Calculated properties

Calculations on TiNi2Al in P6_3/mmc, No. 194 with r2SCAN yield a formation energy from the elements of -0.57 eV per atom.
Calculations on scheelite SrWO4 (+0.8% [110] uniaxial strain) with TASK yield a theoretical bandgap energy of 5.50 eV.
With PET-OMat-S (machine-learned potential), we obtain for LaRhAl4Si2 in P4/mmm, No. 123 a softest optical mode frequency at q = 0 (negative if unstable) of 42.87 cm-1.
With MS-PBEl, we obtain for L21 ZrRu2Sn (ε_biax = -0.5% in the (001) plane) a volume per atom of 16.5 Å3/atom.
Calculations on Fe2Ga2S5 in P-3m1, No. 164 (-1.2% [11-20] uniaxial strain) with r2SCAN (remark: not the ground state) yield a net magnetization of 0.89 Bohr magnetons per atom.
Calculations on K3TlIn2I6 in Cm, No. 8 with WC yield an electron effective mass of 0.35 m0.
Calculations on Ca2ThS4 in Cmmm with PBEsol yield a volume per atom of 26.6 Å3/atom.
Calculations on Mg3ZnS4 in R-3m, No. 166 with HSE06 yield a formation energy from the elements of -1.32 eV per atom.
With SevenNet-0 (machine-learned potential), we obtain for RbHgAlF6 in P312, No. 149 an elastic tensor component C44 of 10.42 GPa, a Poisson's ratio (Hill) of 0.316, a longitudinal sound speed in the polycrystalline material of 3.089 km/s, a transverse elastic wave velocity in the polycrystal of 1.601 km/s and a θ_D from the mean sound velocity of 201.9 K.
With HSE06, we obtain for ZrTi2Al4 in I4/mmm, No. 139 a volume per atom of 17.1 Å3/atom.
With r2SCAN, we obtain for AuCd-type NbPt a bulk modulus K of 247 GPa.
With HSE06, we obtain for Na2TaSBr5 in I4mm, No. 107 a theoretical smallest valence-to-conduction band gap at the same k-point of 2.610 eV.
With PBEsol, we obtain for Ti4WV3C4 in R3m, No. 160 (remark: without LO-TO splitting) a highest-frequency Γ mode without LO–TO splitting of 750 cm-1.
Calculations on Ba4AsTe2I in I4/mmm with PBEsol yield a bulk modulus K of 30 GPa.
With PBEsol, we obtain for LaInZnSn in Pmmm (remark: doubtful) a Fermi velocity averaged over the Fermi surface of 6.043 10⁵ m/s.
With PET-MAD-S 1.6 (machine-learned potential), we obtain for NbNiPt in C2/c (+4.5% biaxial strain in the (001) plane) a total energy per atom referenced to zero strain of 66.08 meV atom⁻¹ and a half-trace of the in-plane stress tensor (compression negative) of 14.54 GPa.